rhombohedral InGaO3 (indium gallium oxide) (space group R3c)
functional: PBE0
computed smallest direct gap: 4.173 eV
observed: InGaO3 (β-Ga2O3 type, C2/m): band gap 3.3 eV (approximate)

Cd6SeSTe4 (space group P3), -1.2% uniaxial strain along [1-100]
functional: PBE0@PBE
computed smallest direct gap: 1.774 eV

trigonal Bi1 Sb1 Te3 (space group P3m1), +1.5% uniaxial strain along [11-20]
functional: rev-vdW-DF2
remark: doubtful: the gap is so narrow that the bands may be crossed or inverted
computed smallest direct gap: 0.058 eV

hexagonal O4 Si1 Ti1 (space group P6_3mc)
functional: GW (G0W0 from PBEsol)
computed smallest direct gap: 7.195 eV

rhombohedral B2 Ba2 Hg1 O6 (space group R-3m), at 8 GPa
functional: HSE06@PBE
computed smallest direct gap: 3.559 eV

LuTaO4 (space group P-4m2)
functional: GW (G0W0 from PBE)
remark: doubtful
computed smallest direct gap: 3.256 eV

tetragonal In2GaAs3 (indium gallium arsenide) (space group I-4m2), -2.4% biaxial strain in the (001) plane, other dimensions held
functional: DFT-HSE06
computed smallest direct gap: 0.615 eV

cubic ordered Ba0.5Ca0.5TiO3 (space group Fm-3m)
functional: DFT-PBEsol
computed smallest direct gap: 1.723 eV

rhombohedral Cl2 I1 Na1 (space group R-3m)
functional: DFT (LDA)
computed smallest direct gap: 2.206 eV

orthorhombic SnHf2N4 (tin hafnium nitride) (space group Imma)
functional: RPBE
computed smallest direct gap: 1.751 eV

monoclinic Ge6 Si5 Sn1 (space group C2), +3% uniaxial strain along [010], other dimensions held
functional: DFT-PBEsol
computed smallest direct gap: 0.395 eV

rhombohedral Al2 B2 O7 Sr1 (space group R32)
functional: DFT-r2SCAN
computed smallest direct gap: 5.278 eV

BiTaF8 (space group Cmmm), at 1.5 GPa
functional: HSE06@PBE
computed smallest direct gap: 5.033 eV

trigonal ordered ZnS0.5Se0.5 (space group P3m1)
functional: DFT (LDA)
computed smallest direct gap: 1.338 eV

trigonal ordered W0.5Mo0.5SeTe (space group P3m1), -1.6% uniaxial strain along [1-100]
functional: DFT-HSE06
computed smallest direct gap: 1.750 eV

trigonal ordered Cd0.5Zn0.5S (space group P3m1), -3% biaxial strain in the (11-20) plane, other dimensions held
functional: PBE+U
computed smallest direct gap: 1.640 eV

tetragonal La2 Li2 O10 Si3 (space group I4/mmm)
functional: DFT-r2SCAN
computed smallest direct gap: 4.252 eV

trigonal ordered In0.75Ga0.25Se0.75S0.25 (space group P3m1)
functional: rVV10
remark: doubtful: the gap is so narrow that the bands may be crossed or inverted
computed smallest direct gap: 0.122 eV

cubic KNbCl6 (potassium niobium chloride) (space group F-43m), +0.8% biaxial strain in the (001) plane
functional: DFT-PBEsol
computed smallest direct gap: 2.010 eV

Sb2 Se3, nanosheet
functional: DFT-HSE06
computed smallest direct gap: 1.247 eV

monoclinic ordered AlP0.375As0.625 (space group Cm), Cm order with 46% unlike pairs
functional: DFT-PBE
computed smallest direct gap: 1.535 eV

orthorhombic Sr2BiNbO6 (strontium bismuth niobium oxide) (space group Pmm2)
functional: HSE06@PBE
computed smallest direct gap: 3.202 eV

cubic ordered KTa0.5Nb0.5O3 (space group Fm-3m)
functional: GW (G0W0 from PBE)
computed smallest direct gap: 2.740 eV

Li7TaO6 (space group R3)
functional: PBE0@PBE
computed smallest direct gap: 7.369 eV